Calculated properties

Task: estimate the DFT-HSE06 result for HfScNb2 (Cmm2).
Answer: calculated band gap 0.0 eV

Task: estimate the r2SCAN+D3(BJ) result for PdTeSe (P3m1) (superlattice, 3/3 stacking).
Answer: calculated band gap 0.0 eV

Task: estimate the rev-vdW-DF2 result for SnZnTe2 (P63mc) (remark: doubtful: the gap is so narrow that the bands may be crossed or inverted).
Answer: calculated band gap 0.1 eV

Task: estimate the AM05 result for RhIrGe2 (Pmc2_1) (superlattice, 1/1 stacking).
Answer: calculated band gap 0.0 eV

Task: estimate the HSE06+D3 result for ZrSeHBr (R3m).
Answer: calculated band gap 2.5 eV

Task: estimate the DFT-HSE06 result for VNbC2 (Pmmm) (superlattice, 3/3 stacking).
Answer: calculated band gap 0.0 eV

Task: estimate the M06-SX result for HfRbCsF4Br2 (P2/m) (superlattice, 2/2 stacking) (remark: doubtful: differences from other cells or methods may come from unequal k-meshes, smearings or other settings).
Answer: calculated band gap 6.4 eV

Task: estimate the optB86b-vdW result for wurtzite zinc(II) oxide.
Answer: calculated band gap 0.8 eV
When ZnO (P63mc) is measured, the band gap is 3.37 eV (wurtzite, bulk).

Q: What does LDA (VWN) give for zinc-blende GaBi (F-43m)?
A: The calculated band gap is 0.0 eV.

Q: What does optPBE-vdW give for Cu2SnIn (P-3m1) (superlattice, 4/4 stacking)?
A: The calculated band gap is 0.0 eV.

Q: What does HSEsol give for DyAsO4 (I41/amd)?
A: The calculated band gap is 0.0 eV.

Task: estimate the vdW-DF result for AlFeMn2 (P4/mmm).
Answer: calculated band gap 0.0 eV

Task: estimate the vdW-DF3-opt1 result for Ir4WV (P2/m) (superlattice, 1/1 stacking).
Answer: calculated band gap 0.0 eV

Q: What does DFT-HSE06 give for GaZnTi (P6_3/mmc)?
A: The calculated band gap is 0.0 eV.

Task: estimate the DFT (LDA) result for Zn2C (Fm-3m).
Answer: calculated band gap 0.2 eV

Task: estimate the PBEsol+DMFT result for Fe7ZrHf (C2/m) (superlattice, 2/2 stacking).
Answer: calculated band gap 0.0 eV